First-principles data

Within HSE06 hybrid DFT, a neutral vacant scandium site (VSc) (site 1 of 2) in Sc$_5$In$_3$N$_8$ (space group No. 47) (supercell size: 32 atoms, reference: pure elements) (remark: doubtful: it includes the strain energy of another functional's geometry) is found to have a ΔE$_f$ of 11.0 eV.